Crystal	Space group	measured	Method	Mean linear thermal expansion at 300 K by r2SCAN [10⁻⁶/K]	Mean linear thermal expansion from 300 to 1000 K by r2SCAN [10⁻⁶/K]	Mean Grüneisen parameter at 300 K by r2SCAN	Thermal pressure coefficient at 300 K by r2SCAN [MPa/K]
TbB12	Fm-3m	linear thermal expansion coefficient = 3.2 10⁻⁶/K	r2SCAN, quasi-harmonic to first order	4.0	6.5	0.98	2.61